BiBr6Cs2Na [Fm-3m, No. 225] | DFT-HSE06 | calculated band gap 3.9 eV
ClCo2I3 [C2, No. 5] | DFT-HSE06 | calculated band gap 3.4 eV
Li3As [Fm-3m] | DFT-HSE06 | calculated band gap 1.8 eV
CrF4K [P4/mbm, No. 127] | r2SCAN+U | calculated band gap 3.3 eV
pyrochlore Lu2O7Sn2 | DFT-HSE06 | calculated band gap 4.5 eV
BBe2C [R-3m, No. 166] | r2SCAN+rVV10 | calculated band gap 0.0 eV
Ca2Pt2Zn [Cmmm, No. 65] | DFT-r2SCAN | calculated band gap 0.0 eV
F6MnPd2 [P-31m, No. 162] | PBE0 | calculated band gap 3.6 eV